DFT results

wurtzite ZnO (space group P63mc), Ag on Zn's site next to Ga on Zn's site, charge +1, spin 1/2, about C1 symmetry
functional: PBEsol on HSE06 geometries
total silver spin population: 0.34 electrons
total gallium spin population: 0.00 electrons
total oxygen spin population: 0.58 electrons
total zinc spin population: 0.08 electrons